BaAg₂SiTe₄ (space group I222) by r²SCAN+rVV10 => bulk modulus 32 GPa
(001) SrRuSi₂ surface (space group P2₁/m) by r2SCAN meta-GGA => surface energy γ 1.01 J/m^2